HfTi<sub>2</sub>O<sub>6</sub> in C2, #5; DFT (PBEsol); ε<sub>s</sub> 39.6